Calculated properties

In the lab, GaAs (F-43m) shows a formation enthalpy of -71 kJ/mol (298 K).
Q: What does r2SCAN meta-GGA give for gallium arsenide [P42/mnm]?
A: The ΔHf is -0.37 eV/atom.

Task: estimate the AM05 result for MgRuO4 [P2/c].
Answer: ΔHf -1.47 eV/atom

Task: estimate the PET-OMat-S (machine-learned potential) result for CuHfNS [R-3m].
Answer: ΔHf -1.13 eV/atom

Task: estimate the MACE-MPA-0 (machine-learned potential) result for Co3Pt [I4/mmm].
Answer: ΔHf -0.06 eV/atom

Q: What does PBEsol+D3 give for ordered Al0.75In0.25Br3 [C2] (remark: doubtful: it includes the strain energy of another functional's geometry)?
A: The ΔHf is -1.37 eV/atom.

Q: What does r2SCAN meta-GGA give for TiMoC [R3m]?
A: The ΔHf is -0.48 eV/atom.

Task: estimate the PBEsol+D3 result for CuAgZnSnS4 [P21] (remark: doubtful: it includes the strain energy of another functional's geometry).
Answer: ΔHf -0.42 eV/atom

Q: What does r²SCAN+rVV10+SOC give for Hf5TiTe6 [P-62m]?
A: The ΔHf is -0.78 eV/atom.

Task: estimate the r2SCAN meta-GGA result for InGa6P3NSb3 [Cm].
Answer: ΔHf -0.21 eV/atom

Q: What does GGA-PBEsol give for MoRu4Co [P-6m2]?
A: The ΔHf is 0.09 eV/atom.

Q: What does r2SCAN meta-GGA give for Rb2AuCuTe2 [C2/m]?
A: The ΔHf is -0.75 eV/atom.

Q: What does PET-OMat-S (machine-learned potential) give for In4AlP2Sb3 [Imm2]?
A: The ΔHf is -0.15 eV/atom.